Calculated properties

| Compound | System | Functional | Remark | Result |
|---|---|---|---|---|
| diffusion of O in bulk bcc Mo | - | DFT (PBEsol) | the same calculation in r2SCAN missed its lab check; the path in the bulk is nearly flat, and its top is unsure | Q (formation + migration) 0.07 eV |
| lattice diffusion of Pt in fcc Rh | - | r2SCAN meta-GGA | this method missed its lab check | Q (formation + migration) 3.60 eV |
| H diffusion along the Σ17 (410)[001] symmetric tilt grain boundary in fcc Cu | - | RPBE | the same calculation in r2SCAN missed its lab check | Q ∥ [001] (incl. any defect formation) 0.15 eV; Q ∥ [14̄0] (incl. any defect formation) 0.47 eV; change in diffusion activation energy from bulk to boundary (direction of lowest activation energy) -0.16 eV; E_a,gb(min) − E_a,bulk + ΔE_seg -0.38 eV |
| N diffusion along the coincidence interface of Rh(111) with N-terminated wurtzite AlN(000-1) | matched at 4:3 surface cells, rotated by 30°, AlN strained by -0.1% and -0.1% | DFT (PBEsol) | the same calculation in r2SCAN missed its lab check; an idealized interface | Q ∥ [1̄01] (incl. any defect formation) 1.15 eV; Q ∥ [12̄1] (incl. any defect formation) 1.15 eV; change in diffusion activation energy from bulk to boundary (direction of lowest activation energy) -0.24 eV; E_a,gb(min) − E_a,bulk + ΔE_seg -0.54 eV |
| N diffusion along the coincidence interface of Rh(111) with β-Si3N4(0001) | matched at 25:3 surface cells, rotated by 30°, Si3N4 strained by 2% and 2% | r2SCAN meta-GGA | this method missed its lab check; an idealized interface | Q ∥ [1̄01] (incl. any defect formation) 1.52 eV; Q ∥ [12̄1] (incl. any defect formation) 1.52 eV; change in diffusion activation energy from bulk to boundary (direction of lowest activation energy) 0.28 eV; E_a,gb(min) − E_a,bulk + ΔE_seg -1.16 eV |
| Mg diffusion along the coincidence interface between Cu (111) and the O-terminated (0001) face of α-quartz SiO₂ | lattices matched 4:1 by surface cells, in-plane rotation 0°, SiO₂ lattice strained to fit by 2.8% and 2.8% | RPBE | the same calculation in r2SCAN missed its lab check; an idealized interface; the defect probably lies lower away from the interface; may depend on the cell's width | Q ∥ [12̄1] (incl. any defect formation) 2.07 eV; change in diffusion activation energy from bulk to boundary (direction of lowest activation energy) -0.09 eV; E_a,gb(min) − E_a,bulk + ΔE_seg -2.75 eV |
| F diffusion along the Σ13 (31-40)[0001] symmetric tilt grain boundary in hcp Ru | - | DFT (PBEsol) | the same calculation in r2SCAN missed its lab check | Q ∥ [0001] (incl. any defect formation) 1.28 eV; Q ∥ [57̄20] (incl. any defect formation) 1.97 eV; change in diffusion activation energy from bulk to boundary (direction of lowest activation energy) -0.64 eV; E_a,gb(min) − E_a,bulk + ΔE_seg -2.58 eV |
| Ta diffusion along the coincidence interface of Mo(110) with Ti-terminated TiN(111) | matched at 14:13 surface cells, rotated by 0.8°, TiN strained by 0.2% and -2.7% | DFT (PBEsol) | the same calculation in r2SCAN missed its lab check; an idealized interface | Q ∥ [1̄11] (incl. any defect formation) 4.34 eV; Q ∥ [11̄2] (incl. any defect formation) 4.34 eV; change in diffusion activation energy from bulk to boundary (direction of lowest activation energy) 0.05 eV; E_a,gb(min) − E_a,bulk + ΔE_seg 0.12 eV |
| H diffusion along the Σ5 (210)[001] symmetric tilt grain boundary in fcc Ir | - | r2SCAN meta-GGA | this method missed its lab check | Q ∥ [001] (incl. any defect formation) 0.49 eV; Q ∥ [12̄0] (incl. any defect formation) 0.50 eV; change in diffusion activation energy from bulk to boundary (direction of lowest activation energy) 0.19 eV; E_a,gb(min) − E_a,bulk + ΔE_seg -0.71 eV |
| Al diffusion along the coincidence interface of Ru(0001) with O-terminated α-quartz SiO2(0001) | lattices matched 13:4 by surface cells, in-plane rotation 13.9°, SiO₂ lattice strained to fit by -0.9% and -0.9% | RPBE | the same calculation in r2SCAN missed its lab check; an idealized interface; may depend on the cell's width | Q ∥ [21̄1̄0] (incl. any defect formation) 1.83 eV; Q ∥ [011̄0] (incl. any defect formation) 1.83 eV; change in diffusion activation energy from bulk to boundary (direction of lowest activation energy) -2.61 eV; E_a,gb(min) − E_a,bulk + ΔE_seg -5.12 eV |
| Al diffusion along the coincidence interface of Cu(111) with two sheets of graphene | coincidence lattice of 12:13 surface meshes, azimuthal rotation 16.1°, graphene strained by -1.5% and -1.5% | rev-vdW-DF2 | the same calculation in r2SCAN missed its lab check; an idealized interface | Q ∥ [1̄01] (incl. any defect formation) 1.44 eV; Q ∥ [12̄1] (incl. any defect formation) 1.44 eV; change in diffusion activation energy from bulk to boundary (direction of lowest activation energy) -0.32 eV; E_a,gb(min) − E_a,bulk + ΔE_seg -0.40 eV |
| H diffusion along the coincidence interface of Rh(111) with TiN(001) | lattices matched 16:11 by surface cells, in-plane rotation 4.3°, TiN lattice strained to fit by 2.4% and -0.8% | r2SCAN meta-GGA | this method missed its lab check; an idealized interface | Q ∥ [1̄01] (incl. any defect formation) 0.26 eV; Q ∥ [12̄1] (incl. any defect formation) 0.26 eV; change in diffusion activation energy from bulk to boundary (direction of lowest activation energy) -0.11 eV; E_a,gb(min) − E_a,bulk + ΔE_seg -0.35 eV |
| In diffusion along the coincidence interface between Rh (111) and the Al-terminated (0001) face of α-Al₂O₃ | lattices matched 3:1 by surface cells, in-plane rotation 30°, Al₂O₃ lattice strained to fit by -2.2% and -2.2% | RPBE | the same calculation in r2SCAN missed its lab check; an idealized interface; the cell's two interfaces act on each other across the thin layer | Q ∥ [1̄01] (incl. any defect formation) 1.65 eV; Q ∥ [12̄1] (incl. any defect formation) 1.65 eV; change in diffusion activation energy from bulk to boundary (direction of lowest activation energy) -1.52 eV; E_a,gb(min) − E_a,bulk + ΔE_seg -1.97 eV |
| Sn diffusion along the coincidence interface between Rh (111) and the O-terminated (0001) face of α-quartz SiO₂ | lattices matched 13:4 by surface cells, in-plane rotation 13.9°, SiO₂ lattice strained to fit by -1.5% and -1.5% | RPBE | the same calculation in r2SCAN missed its lab check; an idealized interface | Q ∥ [1̄01] (incl. any defect formation) 2.35 eV; Q ∥ [12̄1] (incl. any defect formation) 2.35 eV |
| interphase-boundary diffusion of C along the coincidence-matched Cu(111)/Mo(110) interface | surface cell ratio 10:8, misorientation 5.3°, Mo strain ε1 = 0.3%, ε2 = -1.7% | r2SCAN meta-GGA | this method missed its lab check; an idealized interface | Q ∥ [1̄01] (incl. any defect formation) 1.13 eV; Q ∥ [12̄1] (incl. any defect formation) 1.44 eV; change in diffusion activation energy from bulk to boundary (direction of lowest activation energy) -0.03 eV; E_a,gb(min) − E_a,bulk + ΔE_seg -2.03 eV |
| in-plane Ti diffusion at the Cu(111)/TiN(111) coincidence interface (N-terminated TiN) | lattices matched 4:3 by surface cells, in-plane rotation 30°, TiN lattice strained to fit by -2.4% and -2.4% | DFT (PBEsol) | the same calculation in r2SCAN missed its lab check; an idealized interface | Q ∥ [1̄01] (incl. any defect formation) 2.03 eV; Q ∥ [12̄1] (incl. any defect formation) 2.03 eV; change in diffusion activation energy from bulk to boundary (direction of lowest activation energy) 0.05 eV; E_a,gb(min) − E_a,bulk + ΔE_seg -2.70 eV |
| lattice diffusion of S in fcc Au | - | RPBE | the same calculation in r2SCAN missed its lab check | Q (formation + migration) 0.44 eV |
| in-plane Cu diffusion at the Al(111)/TiN(111) coincidence interface (Ti-terminated TiN) | lattices matched 13:12 by surface cells, in-plane rotation 16.1°, TiN lattice strained to fit by -1.7% and -1.7% | RPBE | the same calculation in r2SCAN missed its lab check; an idealized interface | Q ∥ [1̄01] (incl. any defect formation) 0.99 eV; Q ∥ [12̄1] (incl. any defect formation) 0.99 eV; change in diffusion activation energy from bulk to boundary (direction of lowest activation energy) -0.15 eV; E_a,gb(min) − E_a,bulk + ΔE_seg -0.28 eV |
| Si self-diffusion along the Σ11 (113)[1-10] symmetric tilt grain boundary in diamond-cubic Si | charge state 0 | HSE06 hybrid DFT | not checked against measurements | Q ∥ [11̄0] (incl. any defect formation) 2.97 eV; Q ∥ [332̄] (incl. any defect formation) 3.02 eV |
| magnesium diffusion along the Σ5 (310)[001] symmetric tilt grain boundary in fcc aluminum | - | r2SCAN meta-GGA | this method missed its lab check | Q ∥ [001] (incl. any defect formation) 1.43 eV; Q ∥ [13̄0] (incl. any defect formation) 1.60 eV; change in diffusion activation energy from bulk to boundary (direction of lowest activation energy) -0.02 eV; E_a,gb(min) − E_a,bulk + ΔE_seg -0.62 eV |
| F diffusion along the Σ11 (113)[1-10] symmetric tilt grain boundary in bcc W | - | r2SCAN meta-GGA | this method missed its lab check | Q ∥ [11̄0] (incl. any defect formation) 0.67 eV; Q ∥ [332̄] (incl. any defect formation) 3.55 eV; change in diffusion activation energy from bulk to boundary (direction of lowest activation energy) -0.28 eV; E_a,gb(min) − E_a,bulk + ΔE_seg -3.84 eV |
| Mn diffusion along the coincidence interface of Cu(111) with Ta-terminated WC-type TaN(0001) | lattices matched 4:3 by surface cells, in-plane rotation 30°, TaN lattice strained to fit by -0.6% and -0.6% | DFT (PBEsol) | the same calculation in r2SCAN missed its lab check; an idealized interface | Q ∥ [1̄01] (incl. any defect formation) 1.36 eV; Q ∥ [12̄1] (incl. any defect formation) 1.36 eV; change in diffusion activation energy from bulk to boundary (direction of lowest activation energy) -0.67 eV; E_a,gb(min) − E_a,bulk + ΔE_seg -0.84 eV |
| F diffusion along the coincidence interface of Ru(0001) with Si-terminated 3C-SiC(111) | lattices matched 4:3 by surface cells, in-plane rotation 30°, SiC lattice strained to fit by 1.4% and 1.4% | DFT (PBEsol) | the same calculation in r2SCAN missed its lab check; an idealized interface | Q ∥ [21̄1̄0] (incl. any defect formation) 1.47 eV; Q ∥ [011̄0] (incl. any defect formation) 1.47 eV |